DFT results

r²SCAN run on Sn3PtS7Te (R3m) finished: directionally averaged hole effective mass (harmonic mean) = 0.885 m₀